WC predicts that HfPo [P63/mmc] has a density of states within about 0.4 eV of the Fermi level of 0.418 states/eV per atom.
HSE06 predicts that Y2Nb16C9 [R3m] (far pair) has a density of states within about 0.4 eV of the Fermi level of 0.418 states/eV per atom.
optPBE-vdW predicts that a neutral Al-on-Rh antisite (12-fold site) in Rh3Al [P4/mbm] (32-atom cell) has a density of states within about 0.4 eV of the Fermi level of 0.812 states/eV per atom.
PBEsol predicts that Al_Ge (site 2 of 2) in Pd2Ge [P31m, no. 157] (1 in 9) has a density of states within about 0.4 eV of the Fermi level of 0.260 states/eV per atom.
HSE06 gives Pd substituting for Au in ZrAuGe2 [P4/mmm] (1 in 8) a density of states within about 0.4 eV of the Fermi level of 0.349 states/eV per atom.
LDA gives neutral V_Sc (site 1 of 2) in Sc6O5 [C2/m, no. 12] (33-atom cell) a density of states within about 0.4 eV of the Fermi level of 0.452 states/eV per atom.
r2SCAN gives ZrIn6 [Fm-3m, no. 225] a density of states within about 0.4 eV of the Fermi level of 0.515 states/eV per atom.
PBEsol gives I substituting for Te (next to 3 Cu and 1 Sn) in Cu2SnTe3 [Cm] (1 in 15) a density of states within about 0.4 eV of the Fermi level of 0.292 states/eV per atom.
r2SCAN+SOC gives As_Si (site 2 of 2) in ordered Pt2Ge0.2Si0.8 [P-1, no. 2] (1 in 8) a density of states within about 0.4 eV of the Fermi level of 0.248 states/eV per atom.
rSCAN predicts that neutral Ge_i in ordered Sn0.5Ge0.5 [R3m, no. 160] (32-atom cell) has a density of states within about 0.4 eV of the Fermi level of 0.136 states/eV per atom.
r2SCAN gives Ir12Co2Ru [I4/m, no. 87] a density of states within about 0.4 eV of the Fermi level of 0.915 states/eV per atom, a spin polarisation near the Fermi level of -4.93 %, a largest spin moment on one atom of 1.945 μB and an energy of mixing from Ir4Co and Ir4Ru in the I4/m structure of 5.708 meV/atom.
HSE06 gives P_N in MgZr3N [Pm-3m, no. 221] (1 in 8) a density of states within about 0.4 eV of the Fermi level of 0.437 states/eV per atom.